DFT results

CuIrO4(110) surface (space group Cmmm), terminated by a half layer of Cu, with O beneath / DFT-r2SCAN / perpendicular relaxation of the outermost copper atoms away from the slab's central plane: -0.47 Å
TmCd2 (space group P6/mmm), (0001) surface, ending in half a plane of Tm over 2 Cd / DFT-r2SCAN / average surface stress (fxx + fyy)/2 (positive in tension): 0.0 N/m
YPt5Al2(103) surface (space group I4/mmm), terminated by a half layer of Y, with Pt beneath / DFT-r2SCAN / perpendicular relaxation of the outermost yttrium atoms away from the slab's central plane: -0.15 Å
LaCuO2(10-11) surface (space group P6_3/mmc), terminated by a half layer of La, with O beneath / DFT-r2SCAN / energy of occupied surface states above the valence band maximum: 0.24 eV / lowest empty surface level below the bottom of the conduction band: 0.47 eV / average surface stress (fxx + fyy)/2 (positive in tension): 0.0 N/m